1. monoclinic Pd4Co4Si3Ge [Pm, No. 6]: r2SCAN mean distance d_avg of the 13 nearest atoms from the Pd site 2.704 Å